First-principles data

Within r2SCAN+rVV10, a free-standing (011) film of 8 cation layers cut from polar orthorhombic (Pca21) HfO2 (polar axis c, with 1 HF taken up on each face per 37 Å² cell) (remark: not checked against measurements; it may have no barrier to the lower form; only metastable) is found to have a change from the bulk in the spacing between cation layers 7 and 8 (counted from the polarization's positive face) of -11.0 %. an unsupported (112) nanosheet comprising 8 cationic layers of t-ZrO2 (P42/nmc) (top and bottom surfaces each with 1 × (3 O removed, 2 N put in their place) per 37 Å² in-plane cell, indices in the 3.6 × 3.6 × 5.2 Å basis) was studied in r2SCAN+rVV10 (remark: not checked against measurements; it may have no barrier to the lower form; only metastable), where its change from the bulk in the spacing between cation layers 7 and 8 (counted from the face with the higher vacuum level) equals -16.5 %.